Simulation summary

| Crystal | Symmetry | Case | Method | Remark | Result |
|---|---|---|---|---|---|
| antiperovskite MgCo3C (100) | - | - | r2SCAN | on the MgCo side of (100), N next to Co and Mg, H to Co | r2SCAN activation energy for dissociation of adsorbed NH3 0.65 eV; E_ads(dissociated NH3, adjacent fragments, r2SCAN) -1.83 eV; r²SCAN transition state energy for dissociative chemisorption of NH3 -0.196 eV |
| rhombohedral HfNb3C4 (01-18) | R-3m, #166 | - | r2SCAN | on (01−18), N next to Hf, H to C and Hf | r2SCAN activation energy for dissociation of adsorbed NH3 0.99 eV; activation barrier E_a for dissociative adsorption of NH3(g) calculated with the r2SCAN functional 0.04 eV; r²SCAN transition state energy for dissociative chemisorption of NH3 0.038 eV |
| Sc3FeGe3 | C2/m | (20-1) surface | r2SCAN | on (20−1), N next to Sc, H to Fe and Sc | r2SCAN activation energy for dissociation of adsorbed NH3 1.05 eV; E_ads(dissociated NH3, adjacent fragments, r2SCAN) -0.92 eV; r²SCAN transition state energy for dissociative chemisorption of NH3 -0.027 eV |
| Li2LaGe2 | I4/mmm | (112) surface | r2SCAN | on (112), N next to La and Li, H to Ge and La | r2SCAN activation energy for dissociation of adsorbed NH3 0.59 eV; r²SCAN transition state energy for dissociative chemisorption of NH3 -0.191 eV; E_ads(dissociated NH3, adjacent fragments, r2SCAN) -1.08 eV |
| Mn2FeAl3 | P4/mmm | (103) surface | r2SCAN | on (103), next to Mn | r2SCAN activation energy for dissociation of adsorbed NH3 1.24 eV; activation barrier E_a for dissociative adsorption of NH3(g) calculated with the r2SCAN functional 0.62 eV; r²SCAN transition state energy for dissociative chemisorption of NH3 0.621 eV |
| orthorhombic Ti2ZnN (150) | Cmcm, #63 | - | r2SCAN | on (150), next to Ti | r2SCAN activation energy for dissociation of adsorbed NH3 0.96 eV; r²SCAN transition state energy for dissociative chemisorption of NH3 -0.212 eV; E_ads(dissociated NH3, adjacent fragments, r2SCAN) -1.51 eV |
| orthorhombic Ti3CN2 (010) | Immm, #71 | - | r2SCAN | on (010), N next to Ti, H to C and Ti | r2SCAN activation energy for dissociation of adsorbed NH3 1.03 eV; activation barrier E_a for dissociative adsorption of NH3(g) calculated with the r2SCAN functional 0.31 eV; r²SCAN transition state energy for dissociative chemisorption of NH3 0.31 eV |
| orthorhombic BaIn (010) | Cmcm, #63 | - | r2SCAN | on (010), N next to Ba, H to Ba and In | r2SCAN activation energy for dissociation of adsorbed NH3 0.91 eV; activation barrier E_a for dissociative adsorption of NH3(g) calculated with the r2SCAN functional 0.30 eV; E_ads(dissociated NH3, adjacent fragments, r2SCAN) -1.00 eV; r²SCAN transition state energy for dissociative chemisorption of NH3 0.305 eV |
| cubic Li15Pb4 (110) | I-43d, #220 | - | r2SCAN | on the second side of (110), N next to Li, H to Li and Pb | r2SCAN activation energy for dissociation of adsorbed NH3 0.91 eV; activation barrier E_a for dissociative adsorption of NH3(g) calculated with the r2SCAN functional 0.11 eV; E_ads(dissociated NH3, adjacent fragments, r2SCAN) -0.90 eV; r²SCAN transition state energy for dissociative chemisorption of NH3 0.109 eV |
| trigonal Cu2InGaO4 (11-20) | P-3m1, #164 | - | r2SCAN | on (11−20), N next to In, H to O | r2SCAN activation energy for dissociation of adsorbed NH3 0.41 eV; r²SCAN transition state energy for dissociative chemisorption of NH3 -0.845 eV |
| orthorhombic Ba4Zn3Al (001) | Pmm2, #25 | - | r2SCAN | on the first side of (001), N next to Ba, H to Ba and Zn | r2SCAN activation energy for dissociation of adsorbed NH3 0.80 eV; activation barrier E_a for dissociative adsorption of NH3(g) calculated with the r2SCAN functional 0.26 eV; E_ads(dissociated NH3, adjacent fragments, r2SCAN) -1.68 eV; r²SCAN transition state energy for dissociative chemisorption of NH3 0.255 eV |
| stannite-type Cu2CdGeTe4 (001) | - | - | r2SCAN | on (001), next to Cu | r2SCAN activation energy for dissociation of adsorbed NH3 2.26 eV; activation barrier E_a for dissociative adsorption of NH3(g) calculated with the r2SCAN functional 1.67 eV; E_ads(dissociated NH3, adjacent fragments, r2SCAN) 1.62 eV; r²SCAN transition state energy for dissociative chemisorption of NH3 1.665 eV |
| Cu14ZnIn | P4/mmm | (001) surface | r2SCAN | on the Cu side of (001), next to Cu | r2SCAN activation energy for dissociation of adsorbed NH3 1.29 eV; activation barrier E_a for dissociative adsorption of NH3(g) calculated with the r2SCAN functional 0.77 eV; E_ads(dissociated NH3, adjacent fragments, r2SCAN) -0.33 eV; r²SCAN transition state energy for dissociative chemisorption of NH3 0.766 eV |
| tetragonal Nb5Sb4 (110) | I4/m, #87 | - | r2SCAN | on (110), next to Nb | r2SCAN activation energy for dissociation of adsorbed NH3 1.80 eV; activation barrier E_a for dissociative adsorption of NH3(g) calculated with the r2SCAN functional 0.74 eV; E_ads(dissociated NH3, adjacent fragments, r2SCAN) -0.31 eV; r²SCAN transition state energy for dissociative chemisorption of NH3 0.743 eV |
| Zr2Te3 | R-3 | (2-1-13) surface | r2SCAN | on the Zr2Te3 side of (2−1−13), N next to Zr, H to Te and Zr | r2SCAN activation energy for dissociation of adsorbed NH3 1.58 eV; activation barrier E_a for dissociative adsorption of NH3(g) calculated with the r2SCAN functional 0.29 eV; r²SCAN transition state energy for dissociative chemisorption of NH3 0.293 eV |
| tetragonal SrCoSi (001) | P4/nmm, #129 | - | r2SCAN | on (001), N next to Sr, H to Si and Sr | r2SCAN activation energy for dissociation of adsorbed NH3 0.89 eV; activation barrier E_a for dissociative adsorption of NH3(g) calculated with the r2SCAN functional 0.31 eV; E_ads(dissociated NH3, adjacent fragments, r2SCAN) -1.21 eV; r²SCAN transition state energy for dissociative chemisorption of NH3 0.308 eV |